DFT results

crystal; case; functional; remark; result
diamond cubic silicon; Ir_i, q = 0, S = 1/2, approximate Cs symmetry; r2SCAN on HSE06 geometries; -; "total net spin on iridium atoms 0.15 electrons; total net spin on silicon atoms 0.85 electrons"
isolated neutral Co–Ta diatomic system; lowest electronic state found, head-on collision, vs. center-of-mass energy; scalar-relativistic CCSD(T); "not checked against measurements; lacks spin-orbit coupling, which matters here; less sure, as one determinant describes the pair poorly"; r_min at 1 eV 1.628 Å
(101)-oriented alpha-cristobalite SiO2 with 4.9 Q3 Si-OH surface sites per nm²; gain peak (mostly the antisymmetric Si-O stretch of O bonded to two Si) in the infrared difference spectrum (after less before, reacting groups only, field normal to the surface, 20 cm-1 line width) of the step O-SiH3* + H2O → O-SiH2(OH)* + H2 (earlier: SiH3(NiPr2) binds at O-H and loses NiPr2 as HNiPr2), simulation cell of 1.6 nm²; r2SCAN+rVV10; "such values missed their lab check in r2SCAN+rVV10; the product may have lower forms"; vibrational frequency in the harmonic approximation 1178 cm⁻¹
NH2/NH-terminated β-Si3N4(0001) (6.0 NH2/nm², 6.0 NH/nm²); etch step (*N)2(*NH)Si(OCH3) + H2O(g) → (*N)2Si(OCH3)(OH)···*NH2 (H2O adding across the Si-N back bond (to *NH)), in-plane cell area of 1.50 nm²; HSE06-D3(BJ)//r2SCAN+rVV10; r2SCAN+rVV10 missed its lab check on barriers; "activation energy from the adsorbed state 2.00 eV; ETS (relative to separated reactants) 1.52 eV; reverse activation barrier 0.60 eV"
wurtzite AlN with Ca on 18.8% of the cation sites and compensating vacancies on 6.25% of the N sites; stress-free, one quasi-random Al39Ca9N45 cell, single domain; GGA-PBEsol; the same calculation in r2SCAN+rVV10 missed its lab check; "piezoelectric coefficient d33 10.3 pm/V; piezoelectric coefficient d31 -3.9 pm/V; piezoelectric coefficient d15 -3.8 pm/V; d33,f with in-plane substrate clamping, along c 6.69 pm/V"
hydroxylated (-111) surface of monoclinic ZrO2, with 4.5 bridging OH groups per nm²; reaction MoOCl4 → MoOCl3* + Cl*, supercell area of 1.33 nm²; r2SCAN+rVV10; -; "Mo–O separation at the saddle point for the bond that forms 1.94 Å; Cl–Zr separation at the saddle point for the bond that forms 2.60 Å; dTS(Mo–Cl) of the bond cleaved in the reaction 3.35 Å; lower bound on the imaginary frequency of the transition state 67 cm⁻¹"
monoclinic (P21/c) HfO2 with Al on 12.5% and Ti on 6.25% of cation sites and compensating vacancies on 3.12% of O sites; no applied stress, one SQS realization with cell contents Hf26Al4Ti2O62; HSE06 on r2SCAN+rVV10 geometries; "not checked against measurements; the polar phase is strongly distorted"; total energy difference with respect to the polar Pca2_1 polymorph -79.8 meV per formula unit
a-InGaZnO4 model prepared by cooling at 270 K/ps; Zn atom (bonded to 4 O at 1.88 to 2.19 Å), pristine, quenched model 3; HSE06 on r2SCAN geometries; "such values missed their lab check; a learned potential made the glass"; ⁶⁷Zn quadrupolar coupling constant C_Q -23.9 MHz